bare Ru(0001), surface Ru atom (bonded to H and 9 Ru, and to C of the adsorbate; 0.1 Å above the adsorbate-free surface's top heavy atom; one of 2 alike) beside the adsorbed product of the step Ru(EtCp)2 → C14H17Ru* + H* (Ru(EtCp)2 dissociates at a C-H bond of an ethyl's CH3), coverage 0.99 per nm²
functional: RPBE ΔSCF on r²SCAN+rVV10 geometries
remark: its lab check passed, but had no case like this; the product may have lower forms
core-level Ru 3d5/2 binding energy (from the Fermi level, calibrated to one measured line): 279.81 eV
core-level Ru 3d5/2 binding-energy shift (relative to the substrate's own line): -0.18 eV